Calculated properties

At the r²SCAN level, an excess Au atom in non-crystalline W39Si23N38 (relaxation started from the biggest holes in the network, averaged over sites) (remark: not checked against measurements; a learned potential made the glass; the glass settled further at some sites) shows a heat of solution relative to bulk Au of 0.74 eV.

According to r²SCAN+rVV10 on r²SCAN geometries, an excess Mo atom in non-crystalline SrTiO3 (total charge +1, E_F halfway between the band edges, sample mean over cells with the metal at each cell's lowest-energy site) (remark: not checked against measurements; a learned potential made the glass) has a heat of solution relative to bulk Mo of 1.53 eV and a solution energy relative to an isolated Mo atom of -4.46 eV.

According to PBEsol on r²SCAN geometries, an extra Li atom in amorphous WSi2 (relaxed from the largest voids, mean over sites) (remark: not checked against measurements; a learned potential made the glass) has a heat of solution relative to bulk Li of -0.48 eV.

At the optB86b-vdW on r²SCAN geometries level, Ir at the Ta position in TaN (tantalum nitride) (space group P-62m) (most stable of the symmetry-inequivalent sites) (remark: not checked against measurements; may not be converged with the cell's size) shows a heat of solution of iridium (references: bulk Ir and bulk Ta) of 3.83 eV.

According to r²SCAN+rVV10, one N2 molecule in Sc2O3 in the amorphous state (energetically preferred site in one glass model, centered 1.81 Å from the nearest atom of the unperturbed network, closest approach N–Sc at 2.25 Å) (remark: not checked against measurements; a learned potential made the glass; bonds of the glass change; for the intact gas, which may also react with the glass) has an incorporation energy relative to the isolated gas species (negative if bound) of 2.12 eV and a zero-point correction to the dissolution energy of 0.09 eV.

At the r²SCAN level, an Sn atom dissolved interstitially in amorphous SiOCN with 11% H content (total charge +1, E_F halfway between the band edges, sample mean over cells with the metal at each cell's lowest-energy site) (remark: not checked against measurements; the glass is a bond-switching model) shows a heat of solution relative to bulk Sn of 2.30 eV and a solution energy relative to an isolated Sn atom of -0.83 eV.

At the optB86b-vdW on r²SCAN geometries level, Fe at the vanadium position in V2N (divanadium nitride) (space group P-31m) (remark: not checked against measurements) shows a heat of solution of iron (references: bulk Fe and bulk V) of 1.68 eV.

According to PBEsol on r²SCAN geometries, Li at the Ru position in RuTi (space group Pm-3m) (remark: not checked against measurements) has a heat of solution of lithium (references: bulk Li and bulk Ru) of 1.87 eV.

At the r²SCAN level, Pd on C's site in MoC (space group P-6m2) (rich limits set by the pure elements or spontaneous vacancies, ignoring other compounds) (remark: not checked against measurements) shows a Pd impurity formation energy in the Mo-rich limit, referenced to bulk Pd of 6.47 eV and a Pd impurity formation energy in the C-rich limit, referenced to bulk Pd of 6.90 eV.

According to PBEsol on rescaled r²SCAN geometries, one N atom captured by the Co monovacancy in CoSi (cobalt monosilicide) (space group P2_13) (N coordinated by 3 Si and 1 Co, vacancy formation energy included, N from NH3 releasing H2, removed Co referenced to elemental Co) (remark: not checked against measurements) has a heat of solution without zero-point correction of 4.74 eV and a ZPE-corrected solution energy (ZPE from r2SCAN) of 4.34 eV.

According to r²SCAN, Y at the Ta position in Ta5N6 (space group P6_3/mcm) (most stable of the symmetry-inequivalent sites) (remark: not checked against measurements; the ideal crystal is unstable in this method) has a heat of solution of yttrium (references: bulk Y and bulk Ta) of -1.40 eV.

According to PBEsol on rescaled r²SCAN geometries, interstitial C in PtAl2 (platinum dialuminide) (space group Fm-3m) (lowest-energy site, C referenced to CH4 with H2 as by-product) (remark: not checked against measurements; the lowest interstitial has a host atom off its site, which may take a high barrier to reach; in the undisturbed crystal it would dissolve less, bind to vacancies more strongly and perhaps move faster) has a heat of solution without zero-point correction of 3.46 eV and a ZPE-corrected solution energy (ZPE from r2SCAN) of 2.88 eV.

At the r²SCAN level, an excess Ge atom in non-crystalline Ta75Si25 (relaxation started from the biggest holes in the network, averaged over sites) (remark: not checked against measurements; a learned potential made the glass) shows a heat of solution relative to bulk Ge of 0.77 eV.

According to PBEsol on r²SCAN geometries, an excess Ir atom in non-crystalline GeSe (total charge -1, E_F halfway between the band edges, sample mean over cells with the metal at each cell's lowest-energy site) (remark: not checked against measurements; a learned potential made the glass) has a heat of solution relative to bulk Ir of -0.58 eV and a solution energy relative to an isolated Ir atom of -8.95 eV.

At the r²SCAN+rVV10 on r²SCAN geometries level, an added nickel atom in amorphous SiO2 of normal density made by bond switching (total charge +1, E_F halfway between the band edges, sample mean over cells with the metal at each cell's lowest-energy site) (remark: not checked against measurements; the glass is a bond-switching model) shows a heat of solution relative to bulk Ni of 2.35 eV and a solution energy relative to an isolated Ni atom of -2.50 eV.

According to r²SCAN, vanadium at the Ti position in TiAl3 (titanium trialuminide) (space group I4/mmm) (chemical potentials bounded by the elemental phases or spontaneous vacancy formation, competing compounds not considered) (remark: not checked against measurements) has a V impurity formation energy in the Ti-rich limit, referenced to bulk V of 0.48 eV and a V impurity formation energy in the Al-rich limit, referenced to bulk V of -1.26 eV.